DFT results

r²SCAN on r²SCAN+rVV10 geometries run on (100) surface of Si₀.₅Ge₀.₅ with each dimer capped by OH at silicon and H at germanium, the groups alternating sides along the row, surface O atom (bonded to Si, and to W of the adsorbate; 0.1 Å below the adsorbate-free surface's top heavy atom) beside the adsorbed product of the step O-H* + WF6 → O-WF5* + HF, adsorbate coverage of 0.82 per nm² (remark: one random arrangement of the alloy; the product may have lower forms) finished: Bader effective charge of oxygen in the ground state = -1.27 e
r²SCAN on r²SCAN+rVV10 geometries run on hydroxylated m-HfO₂(-111) with terminal and bridging OH coverages of 2.3 and 2.3 nm⁻², surface O atom (bonded to 3 Hf, and to Hf of the adsorbate; 1.2 Å below the adsorbate-free surface's top heavy atom) beside the adsorbed product of the step O-Hf(NEtMe)3* + O → O-Hf(NEtMe)2(NMeCHMe)* + OH (earlier: Hf(NEtMe)4 binds at O-H and loses NEtMe as HNEtMe), adsorbate coverage of 0.76 per nm² (remark: the product may have lower forms) finished: Bader effective charge of oxygen in the ground state = -1.37 e, Bader charge on core-ionised O, counting the hole's positive charge = -0.84 e
r²SCAN on r²SCAN+rVV10 geometries run on hydroxylated wz-ZnO(0001) (5.6 μ-OH nm⁻²), O atom (in C9H21O3Ti; bonded to C and Ti; one of 2 alike) of the adsorbed product of the step O-H* + Ti(OiPr)4 → O-Ti(OiPr)3* + iPrOH, adsorbate coverage of 0.92 per nm² (remark: the slab has an unscreened polarization field; the product may have lower forms) finished: Bader effective charge of oxygen in the ground state = -1.18 e, Bader charge on core-ionised O, counting the hole's positive charge = -0.71 e, gain in QTAIM electron population of the adsorbate due to the core hole (exaggerates the charge transfer) = 0.22, CLS_max − CLS_min for O 1s over like atoms (initial state) = 0.06 eV
r²SCAN on r²SCAN+rVV10 geometries run on hydroxylated (001) face of anatase-phase TiO₂ bearing 4.7 terminal OH groups per square nanometer, O atom (bonded to C, and to Ti of the surface) of intact adsorbed MeCHO, adsorbate coverage of 0.78 per nm² (remark: the real surface's full reconstruction is left out; at best metastable, as a reacted form is lower; less sure, as electrons probably drifted into a level that the hole pulls down) finished: Bader charge on core-ionised O, counting the hole's positive charge = -0.70 e, gain in QTAIM electron population of the adsorbate due to the core hole (exaggerates the charge transfer) = 0.20
r²SCAN on r²SCAN+rVV10 geometries run on hydroxylated α-Al₂O₃(0001) surface with 15.3 bridging OH groups per nm², O atom (in C2H6AlO; bonded to C and Al; accepting an H bond from O) of the adsorbed product of the step O-AlMe2* + H2O2 → O-AlMe(OMe)* + H2O (earlier: AlMe3 monomer binds at O-H and loses Me as CH4), adsorbate coverage of 0.73 per nm² (remark: the product may have lower forms) finished: Bader effective charge of oxygen in the ground state = -1.37 e, Bader charge on core-ionised O, counting the hole's positive charge = -0.77 e, gain in QTAIM electron population of the adsorbate due to the core hole (exaggerates the charge transfer) = 0.12
r²SCAN on r²SCAN+rVV10 geometries run on hydroxylated hexagonal La2O3(0001), with 10.0 OH per nm², surface O atom (bonded to 2 La, and to C of the adsorbate; accepting an H bond from O; level with the adsorbate-free surface's top heavy atom) beside intact adsorbed hexafluoroacetylacetone (enol), coverage 0.83 per nm² (remark: one of several forms of this termination; the surface is metastable, as it has a lower form; a bond of the surface opens; a little less sure, as it converged slowly) finished: Bader charge on core-ionised O, counting the hole's positive charge = -0.76 e
r²SCAN on r²SCAN+rVV10 geometries run on SiO₂ (amorphous, 4.1 surface OH per nm²), O atom (in C3H9OSi; bonded to C and Si; accepting an H bond from O) of the adsorbed product of the step O-H* + SiHMe(OEt)2 → O-SiHMe(OEt)* + EtOH, adsorbate coverage of 0.69 per nm² (remark: one small patch, and a learned potential made the glass; the surface is metastable, as it has a lower form; the product may have lower forms) finished: Bader effective charge of oxygen in the ground state = -1.39 e, Bader charge on core-ionised O, counting the hole's positive charge = -0.79 e, gain in QTAIM electron population of the adsorbate due to the core hole (exaggerates the charge transfer) = 0.11
r2SCAN run on h-BN (space group P63/mmc), B on N's site next to O on N's site, at the measured lattice, charge +1, atom: O with 3 B at 1.46 to 1.52 Å, part of the defect finished: ground-state partial charge on oxygen from Bader analysis = -1.63 e
r²SCAN on r²SCAN+rVV10 geometries run on hydroxylated MgO(111) surface with 13.1 bridging OH groups per nm², surface O atom (bonded to 3 Mg, and to Ti of the adsorbate; 0.1 Å above the adsorbate-free surface's top heavy atom) beside the adsorbed product of the step O-H* + TiCl4 → O-TiCl3* + HCl, adsorbate coverage of 1.09 per nm² (remark: the product may have lower forms) finished: Bader effective charge of oxygen in the ground state = -1.25 e, Bader charge on core-ionised O, counting the hole's positive charge = -0.79 e
r²SCAN on r²SCAN+rVV10 geometries run on hydroxylated m-ZrO₂(001) at a bridging OH coverage of 7.5 nm⁻², surface O atom (bonded to 2 Zr, and to Si of the adsorbate; accepting an H bond from O; 0.1 Å below the adsorbate-free surface's top heavy atom) beside reacted SiMe3Cl (split into C3H9Si (on O) and Cl (on Zr)), adsorbate coverage of 0.93 per nm² (remark: other products may be lower) finished: Bader effective charge of oxygen in the ground state = -1.49 e, Bader charge on core-ionised O, counting the hole's positive charge = -0.90 e
r2SCAN run on HfZrO₄ (space group Pc, monoclinic), pair made of carbon replacing oxygen and tantalum replacing hafnium, polar orthorhombic phase, alternating Hf/Zr (001) layers, charge state -1, O site coordinated by 2 Hf (2.12–2.24 Å) and 2 Zr (2.15–2.26 Å) finished: Bader charge of one O atom 2.2 Å from the defect center = -1.33 e, 2-atom average of the O net atomic charge (Bader) at 2.3 Å from the defect center = -1.31 e, Bader charge of one O atom 2.5 Å from the defect center = -1.30 e, Bader charge of one Zr atom 2.6 Å from the defect center = 2.52 e, Bader charge of one Hf atom 2.7 Å from the defect center = 2.57 e, Bader charge of one O atom 2.7 Å from the defect center = -1.33 e
r2SCAN run on beta-Ga₂O₃ (space group C2/m, monoclinic), iridium replacing gallium, charge 0, on the Ga site with 6 O at 1.94 to 2.07 Å, atom: O with 3 Ga at 1.88 to 2.06 Å and 1 Ir at 2.08 Å, 2.1 Å from the defect finished: ground-state partial charge on oxygen from Bader analysis = -1.21 e, Δq_Bader(O) relative to the pristine bulk = 0.10 e
r²SCAN on r²SCAN+rVV10 geometries run on Si(100)-(2×1), with one H on each dimer atom, O atom (in C2HCoO2; bonded to C; one of 2 alike) of the adsorbed product of the step Si-H* + CoCp(CO)2 → Si-Co(CO)2* + CpH, coverage 0.85 per nm² (remark: the product may have lower forms) finished: Bader effective charge of oxygen in the ground state = -1.16 e, Bader charge on core-ionised O, counting the hole's positive charge = -0.69 e, gain in QTAIM electron population of the adsorbate due to the core hole (exaggerates the charge transfer) = 0.53
r2SCAN run on an extra O atom in amorphous Ru50Ti50, in one cell, at the highest saddle of the easiest endless path, with nearby atoms Ti 1.91, Ti 1.96, Ti 2.04, Ru 2.13 Å away (remark: a learned potential made the glass) finished: Bader charge on O = -1.27 e, approximate partial atomic volume of oxygen = 6.4 Å3, largest shift in a host atom's position (one ruthenium atom) = 0.32 Å
r²SCAN on r²SCAN+rVV10 geometries run on Ru(0001)-p(2×2)-O (θ = 1/4, hcp sites), O atom (in a molecule with no bond to the surface; bonded to C and Si) of intact adsorbed SiMe3(OEt), adsorbate coverage of 0.99 per nm² finished: Bader effective charge of oxygen in the ground state = -1.39 e, Bader charge on core-ionised O, counting the hole's positive charge = -0.80 e, gain in QTAIM electron population of the adsorbate due to the core hole (exaggerates the charge transfer) = 0.27
r2SCAN run on antiferrodistortive SrTiO₃, pair made of fluorine replacing oxygen and magnesium replacing titanium, charge state -1, at the O site coordinated by 2 Ti (1.96 Å) and 4 Sr (2.76 Å) finished: 4-atom average of the O net atomic charge (Bader) at 2.2 Å from the defect center = -1.33 e, 2-atom average of the Sr net atomic charge (Bader) at 2.9 Å from the defect center = 1.63 e, 2-atom average of the Sr net atomic charge (Bader) at 3.0 Å from the defect center = 1.62 e, Bader charge of one O atom 3.0 Å from the defect center = -1.33 e, Bader charge of one Ti atom 3.1 Å from the defect center = 2.27 e, Bader charge of one O atom 3.4 Å from the defect center = -1.31 e
r²SCAN on r²SCAN+rVV10 geometries run on bare β-Si₃N₄ (0001) surface, O atom (in C12H9Co2O6; bonded to C, and to Si of the surface; O-C 1.23 Å, O-surface Si 1.74 Å) of reacted dicobalt hexacarbonyl tert-butylacetylene (split into C12H9Co2O6 (on N and Si) and H (on N)), adsorbate coverage of 0.67 per nm² (remark: the surface is metastable, as it has a lower form; other products may be lower) finished: Bader effective charge of oxygen in the ground state = -1.38 e, Bader charge on core-ionised O, counting the hole's positive charge = -0.85 e, gain in QTAIM electron population of the adsorbate due to the core hole (exaggerates the charge transfer) = 0.23
r2SCAN run on HfSiO₄ (space group I4₁/amd, tetragonal), pair made of a hafnium vacancy and an interstitial hydrogen atom, net charge -1 e finished: 2-atom average of the O net atomic charge (Bader) at 3.5 Å from the defect center = -1.48 e, Bader charge of one Si atom 3.6 Å from the defect center = 3.18 e, Bader charge of one O atom 3.7 Å from the defect center = -1.48 e, Bader charge of one Hf atom 3.8 Å from the defect center = 2.71 e
r²SCAN on r²SCAN+rVV10 geometries run on unpassivated germanium (100) in the p(2×2) tilted-dimer structure, O atom (bonded to C; O-C 1.16 Å) of intact adsorbed dicobalt hexacarbonyl tert-butylacetylene, adsorbate coverage of 0.78 per nm² (remark: partly dissociated, with a bond stretched by over 18%) finished: Bader effective charge of oxygen in the ground state = -1.15 e, Bader charge on core-ionised O, counting the hole's positive charge = -0.70 e, gain in QTAIM electron population of the adsorbate due to the core hole (exaggerates the charge transfer) = 0.36